Simulation summary

1. vacancy on the C site near the SiO2-on-4H-SiC(11-20) interface, 5.3 Å into the 4H-SiC from interface 1, at a site bonded to 4 Si: r2SCAN meta-GGA (remark: one site in one model; a metastable level in HSE06; the same calculation in HSE06 missed its lab check) trap energy ET − EV for the 0/-1 transition, with EV of 4H-SiC 2.35 eV, trap energy ET − EV for the -1/-2 transition, with EV of 4H-SiC 2.42 eV